DFT results

Task: estimate the harmonic transition-state theory on optB88-vdW//rev-vdW-DF2 result for the reaction Ru(EtCp)* + O* → Ru* + cyclo[C(CH2CH3)(O)CHCHCHCH]* on Ru(10-15) (remark: the same calculation in rev-vdW-DF2 missed its lab check on barriers; the saddle is only one stage's, and another may be higher; the barrier may be far too high, as the path may not begin at the reactant's lowest pose; DFT didn't follow the whole path).
Answer: log10 of the forward rate constant in s⁻¹ at 200 °C, per site at unit coverages -15.5, log10 of the forward rate constant in s⁻¹ at 300 °C, per site at unit coverages -10.5, log10 of the forward rate constant in s⁻¹ at 400 °C, per site at unit coverages -7.1 and log10 of the reverse rate constant in s⁻¹ at 300 °C, per site at unit coverages 5.4

Q: What does harmonic transition-state theory on RPBE//rev-vdW-DF2 give for the loss of one F atom from adsorbed MoO2F to the Mo(321) surface, leaving MoO2* and F*?
A: The log10 of the rate constant of the forward reaction in s⁻¹ at 200 °C is 9.0, the log10 of the rate constant of the forward reaction in s⁻¹ at 300 °C is 9.6, the log10 of the rate constant of the forward reaction in s⁻¹ at 400 °C is 10.0 and the log10 of the reverse rate constant in s⁻¹ at 300 °C, per site at unit coverages is 1.4.